Simulation summary

compound & system & functional & remark & result \\
\hline
rhombohedral yttrium oxide fluoride & neutral F-site vacancy, q = 0, unpaired electrons: 1 & RPA+ on HSE06's orbitals & not checked against measurements & formation energy with respect to 1/2 F2 in the gas phase 6.89 eV \\
hexagonal lanthanum sesquioxide & neutral O-site vacancy (on the site with bonds of La 2.73, La 2.73, La 2.73, La 2.73, La 2.73, La 2.73 Å), q = 0 & RPA+ on r²SCAN's orbitals & this method missed its lab check & formation energy with respect to 1/2 O2 in the gas phase 6.68 eV \\